First-principles data

DFT (r2SCAN) gives Zr3NiO (Cmcm) (uniaxial strain ∥ [100]: -1%) a density of states within about 0.2 eV of the Fermi level of 0.658 states/eV per atom, an energy relative to the unstrained cell of 1.208 meV/atom and a uniaxial stress, positive in tension of -2.348 GPa.